Computed values

r²SCAN predicts that TiBe12 in I4/mmm has a net moment of 0.0 μB per atom.